Calculated properties

We ran rSCAN on O8 Si2 Sn1 Ti1 in C2 (remark: doubtful: the cells may differ in a second way, such as a distortion that only some of them made, so their differences needn't come from the stated change) and found that its hole mass (harmonic mean over directions) is 3.924 m_e.
Experiment gives unstrained ZnS (zincblende, F-43m) a hole mass of 0.59 m_e (300 K). When zinc-blende ZnS in F-43m (+0.8% uniaxial strain along [001]) is calculated with PBE, the hole mass (harmonic mean over directions) is 0.363 m_e, the energy relative to the unstrained cell is 0.188 meV/atom and the uniaxial stress, positive in tension is 0.458 GPa.
We ran r2SCAN+rVV10 on lanthanum tantalate (LaTaO4) in P2/c (uniaxially strained by -0.5% along [001]) and found that its hole mass (harmonic mean over directions) is 1.864 m_e, its energy relative to the unstrained cell is 0.206 meV/atom and its uniaxial stress, positive in tension is -0.947 GPa.
We ran PBE+D3(BJ) on S6 Sn2 Ti1 in P-3m1 (under biaxial strain of +2.4% in the (0001) plane) (remark: doubtful) and found that its hole mass (harmonic mean over directions) is 0.831 m_e.